| formula | case | theory | remark | result |
|---|---|---|---|---|
| amorphous phase of In-Ga-Zn-O with 3:1:2 cation stoichiometry | O atom (bonded to 4 In at 2.10 to 2.55 Å), defect-free, melt-quenched sample 4 | LAK on r2SCAN geometries | such values missed their lab check; a learned potential made the glass | ¹⁷O quadrupolar coupling constant C_Q 2.77 MHz |
| amorphous InGaZnO4 of low density (4.75 g/cm³) | O atom (neighbours Zn at 1.87 Å (which has 4 O), In at 2.04 Å (5 O), In at 2.10 Å (4 O); 2.84 Å from the defect) at interstitial H (charge -1; as H on metal; nearest metals In at 1.7 Å, Ga at 2.8 Å, Ga at 3.5 Å and Zn at 3.7 Å) | r2SCAN | such values missed their lab check; a learned potential made the glass; usually not the lowest form at this charge | ¹⁷O quadrupolar coupling constant C_Q 4.45 MHz; quadrupolar asymmetry parameter η_Q 0.24 |
| amorphous phase of In-Ga-Zn-O with 3:2:1 cation stoichiometry | O atom (bonded to 3 In and 1 Zn at 2.01 to 2.23 Å), defect-free, melt-quenched sample 2 | r2SCAN | such values missed their lab check; a learned potential made the glass | ¹⁷O quadrupolar coupling constant C_Q 3.97 MHz; quadrupolar asymmetry parameter η_Q 0.22 |
| amorphous phase of In-Ga-Zn-O with 2:1:3 cation stoichiometry | O atom (bonded to 1 In, 1 Ga and 1 Zn; 3.96 Å from the defect) at interstitial H (charge -1; as a hydroxyl; nearest metals Zn at 2.5 Å, Zn at 2.6 Å, In at 2.7 Å, In at 2.9 Å and Zn at 2.9 Å) | LAK on r2SCAN geometries | such values missed their lab check; a learned potential made the glass; it may ionize in a larger cell; metals trap two of the electrons, and in HSE06 such forms are almost never as stable as charge +1 | ¹⁷O quadrupolar coupling constant C_Q 4.34 MHz |
| amorphous In-Ga-Zn oxide (In:Ga:Zn = 1:2:1) | O atom (bonded to 1 In, 1 Ga and 2 Zn; 2.77 Å from the defect) at interstitial H (charge -1; as H on metal; nearest metals Ga at 1.7 Å, Zn at 1.7 Å, Ga at 2.5 Å, Zn at 2.7 Å and Ga at 3.0 Å) | r2SCAN | such values missed their lab check; a learned potential made the glass; usually not the lowest form at this charge; includes a lasting rearrangement of the glass | ¹⁷O quadrupolar coupling constant C_Q -2.45 MHz; quadrupolar asymmetry parameter η_Q 0.76 |
| amorphous In-Ga-O with In:Ga = 1:5 | O atom (bonded to 3 Ga; 3.44 Å from the defect) at interstitial H (charge -1; as a hydroxyl; nearest metals Ga at 2.6 Å, Ga at 2.6 Å, Ga at 2.7 Å, Ga at 2.8 Å and Ga at 2.8 Å) | LAK on r2SCAN geometries | such values missed their lab check; a learned potential made the glass; metals trap two of the electrons, and in HSE06 such forms are almost never as stable as charge +1; includes a lasting rearrangement of the glass | ¹⁷O quadrupolar coupling constant C_Q 6.44 MHz |
| amorphous phase of In-Ga-Zn-O with 10:1:1 cation stoichiometry | O atom (bonded to 4 In; 3.55 Å from the defect) at an O vacancy (charge +2; the missing O was bonded to 3 In; nearest metals In at 1.7 Å, In at 2.3 Å, In at 2.4 Å, In at 3.1 Å and In at 3.3 Å) | LAK on r2SCAN geometries | such values missed their lab check; a learned potential made the glass; includes a lasting rearrangement of the glass | ¹⁷O quadrupolar coupling constant C_Q 0.65 MHz |
| amorphous In-Ga-O with In:Ga = 2:1 | O atom (bonded to 3 In; 3.02 Å from the defect) at interstitial H (charge -1; as H on metal; nearest metals In at 1.9 Å, Ga at 2.4 Å, In at 2.6 Å, Ga at 2.9 Å and In at 3.0 Å) | r2SCAN | such values missed their lab check; a learned potential made the glass; usually not the lowest form at this charge | ¹⁷O quadrupolar coupling constant C_Q -2.36 MHz; quadrupolar asymmetry parameter η_Q 0.56 |
| amorphous phase of In-Ga-Zn-O with 4:2:3 cation stoichiometry | O atom (bonded to 2 In, 1 Ga and 1 Zn; 2.27 Å from the defect) at an O vacancy (charge +2; the missing O was bonded to 2 In, 1 Ga and 1 Zn; nearest metals Zn at 2.0 Å, In at 2.2 Å, Ga at 2.3 Å, In at 2.6 Å and Zn at 3.1 Å) | LAK on r2SCAN geometries | such values missed their lab check; a learned potential made the glass | ¹⁷O quadrupolar coupling constant C_Q 3.01 MHz |